Computed values

La2SI2 (P-3m1)
functional: PBE
net spin moment: 0.0 μ_B/atom